Computed values

Within r²SCAN, P_Si substitutional impurity at the TaSi2(10-10)∥Si(001) interface (1.12×10¹⁴ per cm²) (remark: an idealized interface; this method failed its lab check) is found to have a ΔΦBn (doped − undoped) of 0.00 eV.
Within r²SCAN+rVV10, P42/mnm IrO2(100) on P-43m Cu3VS4(110) is found to have a closest atomic contact across the interface of 1.91 Å and an interface dipole (ID) of 1.57 eV.
lithium phosphide (0001) [P63/mmc]/tellurium trioxide (01-12) [R-3c] was studied in r²SCAN+rVV10, where its work of separation W_sep equals 3.63 J m-2, its closest atomic contact across the interface equals 1.66 Å and its interface dipole (ID) equals -4.80 eV.
R-3m PtCoO2(0001) on Pnma Sb2S3(101) was studied in r²SCAN+rVV10 with HSE06 band edges (remark: this method failed a lab check: a barrier's change between two metals on one substrate), where its n-type barrier height equals 1.18 eV and its p-type barrier height equals 0.61 eV.
Within r²SCAN, a-ZrO2 with a crystalline molybdenum monocarbide overlayer, with 2 interfacial O atoms per nm² (remark: a learned potential made the glass; this method failed its lab check) is found to have a Φm,eff of 4.152 eV.
Within r²SCAN+rVV10, the lead(001)/lithium fluoride (110) (rock salt type) interface (remark: this method failed a lab check: a work of adhesion's change between two substrates) is found to have a work of separation W_sep of 0.28 J m-2, an effective work of adhesion min(W_sep, 2γ_metal) of 0.28 J m-2 and a contact angle (CA) of 113 deg.
Within r²SCAN+rVV10, Pnma SrCaSi(001) on P-62m CaAgAs(10-10) is found to have a work of separation W_sep of 1.45 J m-2, a closest atomic contact across the interface of 2.46 Å and an interface dipole (ID) of -1.18 eV.
Within r²SCAN with HSE06 band edges, ReO3 on ZnO(0001) (remark: this method failed its lab check) is found to have an n-type barrier height of -0.65 eV and a p-type barrier height of 3.15 eV.
R3m GeTe(11-20) on I-42d AgGaTe2(110) was studied in r²SCAN+rVV10, where its work of separation W_sep equals 0.68 J m-2, its closest atomic contact across the interface equals 2.64 Å and its interface dipole (ID) equals 0.05 eV.
P213 ZrOS(110) on F-43m BP(110) was studied in r²SCAN+rVV10 with HSE06 band edges, where its VBM of ZrOS relative to BP equals -1.66 eV and its CBM of ZrOS relative to BP equals -0.13 eV.
Within r²SCAN, Cu3Ta on amorphous Al2O3 (remark: a learned potential made the glass) is found to have a metal work function after separation from the dielectric of 4.156 eV and an unrelaxed work of adhesion of 1.248 J m-2.
crystalline Mo3Sc on amorphous Al2O3 with 4.5 O/nm² between them was studied in r²SCAN (remark: a learned potential made the glass; this method failed its lab check), where its Φm,eff equals 3.813 eV.
Within r²SCAN, titanium monosulfide on AlGaN2(0001) is found to have an areal energy density of the interface of -0.08 J m-2.
a-Al2O3 with a Rh3Fe overlayer was studied in r²SCAN (remark: a learned potential made the glass; this method failed a lab check: effective work function on HfO₂), where its Φm,eff equals 4.748 eV.
amorphous La0.6Al0.4O1.5 on GaAs was studied in dielectric-dependent PBE0 (remark: a learned potential made the glass; this method failed its lab check), where its calculated dielectric film band gap (Eg) equals 5.967 eV.
the interface of GaAs1−xPx (x = 0.3125) with aluminum phosphide, (001) orientation, at the in-plane lattice constant of AlP was studied in HSE06 + spin-orbit coupling, where its CBM of AlP relative to GaAs0.6875P0.3125 equals -0.608 eV, its VBM of GaAs0.6875P0.3125 relative to AlP equals 1.126 eV, its calculated Eg(GaAs0.6875P0.3125) equals 1.732 eV and its calculated Eg(AlP) equals 2.250 eV.